As2CsNa4Rb (No. 25) was studied in DFT (PBEsol) (remark: without LO-TO splitting), where its highest optical phonon frequency at Γ equals 210 1/cm. Ag4Au4Si (No. 139) was studied in MACE-MPA-0 (machine-learned potential) (remark: doubtful: it relaxed to a cell whose proportions differ from the given one's by over 8%; without LO-TO splitting), where its highest optical phonon frequency at Γ equals 144 1/cm.